| Crystal | Symmetry | Case | Method | Remark | Solution energy of Mo relative to bulk Mo and bulk Nb [eV] |
|---|---|---|---|---|---|
| Nb₂N | No. 162 | Mo_Nb center | r²SCAN | not checked against measurements | 1.10 |